Computed values

| formula | symmetry | case | functional | remark | result |
|---|---|---|---|---|---|
| GeN8Si2Sn3 | Pm, no. 6 | uniaxial strain ε = +1.5% along [010] | DFT-PBE | doubtful | hole mass (harmonic mean over directions) 1.687 m_e |
| Cd2Zn6SeS5Te2 | Cmm2 | +2% biaxial strain in the (001) plane | DFT-PBE | - | hole mass (harmonic mean over directions) 0.295 m_e; energy relative to the unstrained cell 3.619 meV/atom; mean in-plane stress, positive in tension 1.265 GPa |
| GeSi15 | Amm2, no. 38 | +0.5% isotropic strain within the (010) plane | optB88-vdW | - | hole mass (harmonic mean over directions) 0.226 m_e |
| hafnium disulphide (HfS2) | - | freestanding sheet, biaxially strained in plane by +1.5% | DFT-PBE | - | hole mass (harmonic mean over directions) 0.265 m_e; energy relative to the unstrained cell 4.756 meV/atom; mean in-plane stress, positive in tension 1.349 N/m |